Compound, Space group, Case, Method, Remark, avg. distance from I to its 3 NNs [angstrom]
ordered RbAu3PI0.5Br0.5, P3m1, superlattice with a 1 + 1 repeat, GGA-PBEsol, doubtful, 2.817